| compound | system | theory | remark | net Bader charge of the core-ionized titanium atom, core-hole charge included [e] |
|---|---|---|---|---|
| clean anatase TiO$_2$(101) | surface Ti atom (bonded to 5 O, and to F of the adsorbate; 0.6 Å below the adsorbate-free surface's top heavy atom) beside reacted SiF4 (split into F3Si (on O and Ti) and F (on Ti)), coverage = 0.86/nm2 | r2SCAN on r2SCAN+rVV10 geometries | other products may be lower; less sure, as electrons probably drifted into a level that the hole pulls down | 2.17 |